First-principles data

Ni9IrGe2 (Cmmm) was studied in DFT (r2SCAN), where its modulus of elasticity in shear equals 81 GPa and its Young modulus equals 216 GPa.
Within DFT (r2SCAN), the (0001) facet of Al₄C₄Hf (P3̄m1) (remark: on the second side of (0001), C next to Al, H to Al and C) is found to have a r2SCAN activation energy for dissociation of adsorbed CH₄ of 1.36 eV, a ΔE‡_diss from CH₄(g) (r²SCAN) of 1.3 eV and a transition-state energy ETS for dissociative adsorption of CH₄ (r²SCAN) of 1.30 eV.
Within r2SCAN+rVV10, HgCd3Se4 (P-43m) is found to have an atomic volume of 29 Å³ per atom.
Within r2SCAN+rVV10, the (111) surface of Y2CdSe4 (Pnma) is found to have a surface formation energy of 0.7 J m-2.
A neutral In vacancy in ZrAuIn (F-43m) (In-rich) was studied in DFT (LDA), where its defect formation enthalpy ΔHf equals 4.0 eV.
ScGaN2 (Pna21) was studied in DD-RSH-CAM with spin-orbit coupling, where its theoretical band-gap energy equals 4.8 eV.
The (213̄0) facet of Hf₂In (P6₃/mmc) was studied in DFT (r2SCAN), where its surface formation energy equals 1.6 J m-2.
Co₂MnNbSb₂ (I4̄2d) was studied in DFT (r2SCAN), where its total magnetic moment per atom equals 0.7 μ_B/atom.
Within DFT (r2SCAN), the (110) facet of GaInK₂S₃Se (C2/c) is found to have a surface formation energy of 0.4 J m-2.
Within DFT (r2SCAN), Ba3ZnOs2O9 (P-3m1) is found to have a total magnetic moment per atom of 0.0 μ_B/atom.
Within r2SCAN+rVV10, At₄CaFr₂ (I4/mmm) is found to have a total magnetic moment per atom of 0.0 μ_B/atom.
SrBiSbO6 (P312) was studied in an optimally tuned hybrid (PBE-based), where its short-range HFX fraction αSR (tuned) equals 23.0 % and its Wannier spread Ω of the orbital used for tuning equals 0.95 Å².
Within DFT (r2SCAN), the (0001) surface of Ti2PSe2 (P63/mmc) is found to have an electron work function of 5.3 eV.
Within PBE0, LiAlO2 (I-42d) is found to have a total magnetic moment per atom of 0.0 μ_B/atom.
Within r2SCAN, of the electrons alone, at long wavelengths, BiO₁₆Sc₃Ti₅ (C2/m) is found to have a refractive index (RI) of 2.284 and a birefringence Δn of 0.062.
Ca₃Ir₂ (R3̄) was studied in DFT (r2SCAN), where its ρ_calc equals 6.82 g cm⁻³, its energy above the convex hull of competing phases equals 162 meV atom⁻¹, its cohesive energy Ec equals 4.34 eV/atom and its density of states at the Fermi level equals 0.52 per eV per atom.